Crystal	Space group	System	measured	Functional	Remark	Surface energy γ [J/m^2]
B2 SrO	-	(221) facet	-	DFT-r2SCAN	-	0.47
pure-silica chabazite (SiO2)	R-3m	(0001) surface	SiO2 (amorphous): mean surface energy = 0.26 J/m² (296 K, total surface energy, anhydrous, heat of solution)	r2SCAN+rVV10	-	0.68
Hg2CdTe2S	Cmc2_1	(100) facet	-	r2SCAN+rVV10	-	0.23
AsF5	P6_3/mmc	(11-20) facet	-	r2SCAN+rVV10	-	0.10
perovskite CaTcO3	-	(010) facet	-	DFT-r2SCAN	-	1.47
Li2Mn2GaTe5	Cc	(10-1) facet	-	DFT-r2SCAN	-	0.27
WRh	Pmma	(111) facet	-	DFT-r2SCAN	-	2.95
Ti2NiB3	Cmcm	(131) facet, NM calculation	-	DFT-r2SCAN	-	2.94
ordered AgTe0.5S1.5	Cc	(13-1) facet	-	r2SCAN+rVV10	perhaps lowered by a distortion	0.47
KFeO2	I-42d	(110) facet	-	DFT-r2SCAN	-	1.01
Ba4Mn2TiSnO11	P42/mmc	(100) surface	-	DFT-r2SCAN	-	1.02
NaFeCr4S8	Cm	(100) surface	-	DFT-r2SCAN	may be polar	0.47
ZnVS3	C222_1	(151) facet	-	r2SCAN+rVV10	perhaps lowered by a distortion	0.32
phi-Mn3Al10	-	(10-13) facet	-	DFT-r2SCAN	-	1.47
PdHg2Sn	Cmce	(100) surface	-	r2SCAN+rVV10	-	0.59
inverse spinel NiMn2O4	P4_122	(001) facet	-	r2SCAN+U	-	1.40
Ba2Sr2MnFeTaWO12	R3	(01-12) facet	-	DFT-r2SCAN	may be polar	1.09
K8Pb2O7(O2)	P1	(101) surface	-	DFT-r2SCAN	-	0.34
Mn4Ir2Zn2C	P4/mmm	(001) facet	-	DFT-r2SCAN	-	1.51
Na3AgCd2Bi2O	Immm	(011) facet	-	DFT-r2SCAN	-	0.41
TaFe2	Fd-3m	(210) facet	-	DFT-r2SCAN	-	3.01
CsBi	P212121	(101) surface	-	r2SCAN+rVV10	-	0.20
SrLa2Te4	I-42d	(211) facet	-	DFT-r2SCAN	-	0.51
Rb2BaTe2O8	R-3m	(01-15) facet	-	DFT-r2SCAN	-	0.31